TiVN2 in P-3m1, 3 + 3 superlattice by DFT (r2SCAN) → density of states within about 0.4 eV of the Fermi level 0.640 states/eV per atom
RhAl2Cu2 in P4/m, 1 + 1 superlattice by DFT-PBEsol → density of states within about 0.4 eV of the Fermi level 0.380 states/eV per atom
InMg₂CaO in P4/mmm, tetragonal by DFT (r2SCAN) → density of states within about 0.4 eV of the Fermi level 0.278 states/eV per atom
Al₃Cu₂ in P-3m1, trigonal by hybrid DFT (HSE06) → density of states within about 0.4 eV of the Fermi level 0.213 states/eV per atom
InCuPtZr in P4₂/mmc, tetragonal by AM05 → density of states within about 0.4 eV of the Fermi level 0.430 states/eV per atom
ordered TiMg₀.₅Zn₀.₅Ga in P-3m1, trigonal, 2 + 2 superlattice by DFT (LDA) → density of states within about 0.4 eV of the Fermi level 0.559 states/eV per atom
ZrNi2Si2 in I4/mmm by DFT (r2SCAN) → density of states within about 0.4 eV of the Fermi level 0.565 states/eV per atom
AgCuCo₄ in P4/nmm, tetragonal, 2 + 2 superlattice by DFT-PBEsol → density of states within about 0.4 eV of the Fermi level 0.925 states/eV per atom, spin polarisation near the Fermi level -57.30 %, largest spin moment on one atom 1.585 μB, magnetocrystalline anisotropy (positive for an easy axis) -0.051 meV/atom, magnetocrystalline anisotropy per volume (positive for an easy axis) -0.698 MJ/m³, orbital moment of the most magnetic element 0.061 μB